First-principles data

Within optB88-vdW, a neutral Se-site vacancy in orthorhombic PdSe2 (supercell size: 24 atoms) (remark: doubtful: the average over energy may be far from the value at the Fermi level itself, and can even change the other way) is found to have a density of electronic states g(E) within roughly 0.4 eV on either side of the Fermi level of 0.623 states/eV per atom. A free-standing 2D crystal of VSnSe2S2 was studied in PBE (remark: doubtful: the average over energy may be far from the value at the Fermi level itself, and can even change the other way), where its density of electronic states g(E) within roughly 0.4 eV on either side of the Fermi level equals 0.447 states/eV per atom. W2ReO9 (space group P-3m1, #164) was studied in LAK, where its density of electronic states g(E) within roughly 0.4 eV on either side of the Fermi level equals 0.147 states/eV per atom. Within PBE, D019 YAl3 (space group P63/mmc) is found to have a density of electronic states g(E) within roughly 0.4 eV on either side of the Fermi level of 0.334 states/eV per atom. A neutral N-site vacancy in Hf4C3N (space group Pm-3m, #221) (supercell size: 32 atoms) was studied in PBEsol, where its density of electronic states g(E) within roughly 0.4 eV on either side of the Fermi level equals 0.213 states/eV per atom. Within r2SCAN, a Fe-on-Co substitution in Co2NiSi6 (space group P-3m1, #164) (25% Fe-doped) is found to have a density of electronic states g(E) within roughly 0.4 eV on either side of the Fermi level of 0.308 states/eV per atom. A Sb-on-Se substitution (site 3 of 3) in Nb2Mo2S5Se3 (space group P3m1, #156) (11.1% Sb-doped) was studied in GFN1-xTB (tight binding), where its density of electronic states g(E) within roughly 0.4 eV on either side of the Fermi level equals 0.633 states/eV per atom. Within PBE, a Se-on-C substitution in Zr4CN3 (space group Pmmm, #47) (1/4 substitution) is found to have a density of electronic states g(E) within roughly 0.4 eV on either side of the Fermi level of 0.331 states/eV per atom. Within r2SCAN, an Ag-on-Pd substitution (8-fold site) in CaPd5 (space group P6/mmm, #191) (1/30 substitution) is found to have a density of electronic states g(E) within roughly 0.4 eV on either side of the Fermi level of 0.759 states/eV per atom. Within PBE, In substituting for Mg in MgScB4 (space group Pmmm) (1 in 4) is found to have a density of electronic states g(E) within roughly 0.4 eV on either side of the Fermi level of 0.208 states/eV per atom. Within revPBE, Mn3CoPt2Ni2 (space group C2/m, #12) is found to have a density of electronic states g(E) within roughly 0.4 eV on either side of the Fermi level of 1.012 states/eV per atom, a DOS spin polarization near E_F of -5.84 % and a highest spin moment of any atom of 3.253 Bohr magnetons. Within PBEsol, a neutral N-site vacancy in B1 ScN (supercell size: 54 atoms) is found to have a density of electronic states g(E) within roughly 0.4 eV on either side of the Fermi level of 0.117 states/eV per atom. Within PW91, white tin (Sn) is found to have a density of electronic states g(E) within roughly 0.4 eV on either side of the Fermi level of 0.510 states/eV per atom. Li11Mg (space group P-6m2) was studied in PW91, where its density of electronic states g(E) within roughly 0.4 eV on either side of the Fermi level equals 0.450 states/eV per atom. Within r2SCAN, a neutral Nb vacancy (site 1 of 4) in TaNb7N8 (space group Fmm2) (32-atom cell) is found to have a density of electronic states g(E) within roughly 0.4 eV on either side of the Fermi level of 0.194 states/eV per atom. Ta2Nb3TiC6 (space group Pm) was studied in r2SCAN+rVV10, where its density of electronic states g(E) within roughly 0.4 eV on either side of the Fermi level equals 0.325 states/eV per atom. A neutral Se-site vacancy (site 4 of 7) in Nb2W2SSe7 (space group P3m1, #156) (supercell size: 48 atoms) was studied in PBE+D3(BJ), where its density of electronic states g(E) within roughly 0.4 eV on either side of the Fermi level equals 0.336 states/eV per atom. Within PBE, a neutral Al-site vacancy in ordered Ga0.5Al0.5Sb (space group C2/m, #12) (supercell size: 32 atoms) is found to have a density of electronic states g(E) within roughly 0.4 eV on either side of the Fermi level of 0.412 states/eV per atom. Neutral N in an interstitial position in C15 ScNi2 (supercell size: 24 atoms) was studied in PBEsol, where its density of electronic states g(E) within roughly 0.4 eV on either side of the Fermi level equals 0.691 states/eV per atom. Within PBEsol, NiS (space group P-3m1, #164) is found to have a density of electronic states g(E) within roughly 0.4 eV on either side of the Fermi level of 0.744 states/eV per atom. Within TPSS, Co3Pt5GeSi7 (space group Pm, #6) is found to have a density of electronic states g(E) within roughly 0.4 eV on either side of the Fermi level of 0.252 states/eV per atom. Mn at a substitutional site in fcc Ni (12.5% Mn-doped) was studied in r2SCAN, where its density of electronic states g(E) within roughly 0.4 eV on either side of the Fermi level equals 0.912 states/eV per atom, its DOS spin polarization near E_F equals -65.31 %, its total magnetic moment per cell equals 8.168 Bohr magnetons and its highest spin moment of any atom equals 3.544 Bohr magnetons. Within PBE+D3, a neutral Sb-site vacancy in SrZn2Sb2 (space group P-3m1, #164) (supercell size: 30 atoms) is found to have a density of electronic states g(E) within roughly 0.4 eV on either side of the Fermi level of 0.139 states/eV per atom. A neutral Pt-site vacancy in RhPtAl2 (space group P4/mmm, #123) (32-atom simulation cell, -2.25% equibiaxial strain parallel to (001)) was studied in PBE, where its density of electronic states g(E) within roughly 0.4 eV on either side of the Fermi level equals 0.435 states/eV per atom.